Compound; Case; Method; Remark; Log10 of the reverse rate constant in s⁻¹ (250 °C)
bare Ru(0001); "reaction C4H7O2* → C4H7O* + O* at a full inhibitor layer of butanoic acid (bound by nPrCOOH → C4H7O2* + ½ H2; 6.3 per nm²), 1.57 nm² cell"; transition-state theory on rev-vdW-DF2//r2SCAN+rVV10; "r2SCAN+rVV10 missed its lab check on layers' densities and losses; the products may lie far above their lowest places; with estimated vibrations"; 9.5